First-principles data

MnZrO3 (R3c) by r2SCAN+U -> bulk modulus K 176 GPa
rhombohedral As(0001) slab by r2SCAN+rVV10 -> E_vac − E_F 4.45 eV [experimental value: As (R-3m): work function 4.72 eV (photoelectric)]
BaYCuFeO5 (I4/mmm) by r2SCAN linear response -> magnon bandwidth from linear-response theory 320 meV, Weiss temperature from linear-response exchange parameters -110 K, magnon velocity v_m calculated by the linear-response method 23.5 km/s, mean-field Néel temperature T_N from linear-response theory 606 K
Cr3Ge (P4/mmm) by r²SCAN -> density 6.75 g/cm^3, energy relative to competing phases 31 meV per atom, atomisation energy per atom 3.56 eV/atom, DOS at the Fermi level 0.49 per eV per atom [experimental value: Cr3Ge (cubic, Pm-3n): density 7.28 g/cm³]
AlCrO4F (P4/n) by r2SCAN+rVV10 -> total magnetic moment per atom 0.00 μB per atom
In2B3 (P2_1/m) by r²SCAN -> formation enthalpy 0.05 eV/atom
NiBO2 (I-42d) by HSE -> total magnetic moment per atom 0.25 μB per atom
CoMnO3(OH) (Pm) by r2SCAN+rVV10 -> total magnetic moment per atom 0.00 μB per atom
NaFeAlH6 (F-43m), (331) surface, no spin by r²SCAN (remark: may be polar) -> E_surf 0.67 J m⁻²
Zr2Nb3Fe7 (P-3m1) by GGA-PBEsol -> total magnetic moment per atom 0.00 μB per atom
MgB2C6 (P2_1/c) by diffusion Monte Carlo on cohesion (with LDA's fixed nodes, against r2SCAN) -> DMC correction to E_coh -0.10 eV/atom
TbH3 (Pm-3n) by r²SCAN -> volume 8.8 Å^3/atom
Al2RhO5 (Pnnm) by r²SCAN (remark: the magnetic order is undecided) -> largest atomic magnetic moment 0.44 μB, net magnetization 0.12 T, ferromagnetic stabilization energy relative to the lowest competing magnetic order 0.0 meV per magnetic atom
Ni3GeO5 (C2/m) by r2SCAN+U -> volume 9.9 Å^3/atom
VPdAu (Imm2) by LDA -> volume 14.2 Å^3/atom
NbV2S (Cmcm), (112) surface by r²SCAN -> E_vac − E_F 4.17 eV
W7Ge3 (P4_2/m) by r²SCAN -> density 16.18 g/cm^3, energy relative to competing phases 294 meV per atom, atomisation energy per atom 6.45 eV/atom, DOS at the Fermi level 0.49 per eV per atom
FeRu (P63/mmc) by GGA-PBEsol -> largest atomic magnetic moment 1.30 μB, net magnetization 0.00 T, magnitude of the spin polarisation P at the Fermi energy 0.00 %, ferromagnetic stabilization energy relative to the lowest competing magnetic order -27 meV per magnetic atom
α-AlF3(10-14) slab by r²SCAN -> E_surf 1.17 J m⁻²
KF3 (I4/mcm) by HSE -> total magnetic moment per atom 0.00 μB per atom
In (R-3m) by r²SCAN -> density 7.19 g/cm^3, atomisation energy per atom 2.40 eV/atom, DOS at the Fermi level 0.435 per eV per atom [experimental value: In (I4/mmm): cohesive energy 2.49 eV per atom (heat of sublimation); In (face-centred tetragonal, I4/mmm): density 7.3 g/cm³ (293 K)]
CrRu6Ga4Al (Immm) by r²SCAN -> volume 13.4 Å^3/atom
Lu2Zn2O5 (P21/c) by r²SCAN -> volume 13.0 Å^3/atom
LaCo3Ga2 (P6/mmm) by r²SCAN -> shear modulus μ 60 GPa, elastic modulus 152 GPa
Cs2(H3PO4)(SeO4) (P21/c) by HSE -> calculated E_g 6.50 eV
Sr2Cu2IrO5 (Cmmm) by r²SCAN -> volume 13.6 Å^3/atom
Ba2Fe3PdGe4 (P4_2/mcm) by r²SCAN -> volume 21.7 Å^3/atom
MgGe2Bi2 (R-3m) by r2SCAN+rVV10 -> volume 25.7 Å^3/atom
Al2Ge2O7 (C2/c) by HSE -> calculated direct band gap 5.62 eV
Na3HfRuO6 (R-3c) by HSE -> calculated direct band gap 2.60 eV
TiIrF5 (Cmmm) by r2SCAN+U+rVV10 -> total magnetic moment per atom 0.00 μB per atom
AgAt (F-43m) by r2SCAN+rVV10 (remark: with spin-orbit coupling) -> energy relative to competing phases 79 meV per atom